compound  system  functional  remark  ionization energy [eV]
PbAt2  freestanding sheet, two layers, turned 180°, At over At  SCAN+rVV10  -  5.93
ordered AgBr0.5I0.5  freestanding sheet, two layers, turned 180°, I over Ag  HSE06@PBE  doubtful  6.77
PbZnSeTe  freestanding sheet  vdW-DF3-opt1  doubtful  5.77
Sc2Se3  freestanding sheet, two layers, parallel, Se over Sc  WC  -  6.30
BSe  freestanding sheet, two layers, parallel, Se over B  HSE06+D3  -  6.03
Te2As2S  freestanding sheet, two layers, parallel, Te over S  r2SCAN+D3(BJ)  -  4.94
SrH2S2  sheet  r2SCAN+D3(BJ)  -  5.52
CaMgSbI  freestanding sheet, two layers, parallel, I over Ca  rVV10  -  5.26
GaAlSeS  sheet, two layers, parallel, Se over S  HISS  doubtful  5.71
ordered GaTe0.5Se0.5  freestanding sheet, two layers, parallel, Se over a hollow  r2SCAN+D3(BJ)  doubtful  5.02
HfSSe  freestanding sheet, two layers, parallel, Se over S  PBE0@PBE  doubtful  6.57
Po2Bi2S  freestanding sheet, two layers, parallel, Po over Bi  HSE06+D3  -  5.10
Mg2Ga2S5  freestanding sheet  r2SCAN+D3(BJ)  -  5.74